First-principles data

RPBE gives Si_Pd–V_Pd defect complex in PdSi in Pnma, orthorhombic (remark: not checked against measurements) an E_bind (Pd vacancy and Si on Pd's site, positive means attraction) of 0.16 eV.

HSE06 on r²SCAN+rVV10 geometries predicts that polar orthorhombic (Pca21) ZrO₂ with Ca on 3.12% of the cation sites and compensating vacancies on 1.56% of the O sites (uniform cation-plane-crossing switching path through Pbcm (oxygen crosses), (001) film, ε_biax = +2%, one quasirandom Zr₃₁CaO₆₃ cell) has a calculated bandgap energy (at the transition state) of 4.48 eV.